First-principles data

HSE06+D3 gives rhombohedral WBSeS₂ (#160) a theoretical bandgap energy of 1.34 eV.

HSE06 predicts that triclinic Hf₇CeO₁₆ (#1) has a theoretical bandgap energy of 3.68 eV.

r2SCAN gives monoclinic TcAlN₂ (#5) a theoretical bandgap energy of 0.00 eV.

HSE06 gives monoclinic GaBeSiN₃ (#9) a theoretical bandgap energy of 5.80 eV.

HSE06 gives cubic Al₃CoO₆ (#206) a theoretical bandgap energy of 4.37 eV.

r2SCAN gives Mg3Zn2O5 (I4/mmm) a theoretical bandgap energy of 2.90 eV.

HSE06 predicts that Ca3Ga2As2S2 (R-3m) has a theoretical bandgap energy of 1.40 eV.

HSE06 predicts that rhombohedral AlNaGe (#166) has a theoretical bandgap energy of 0.21 eV.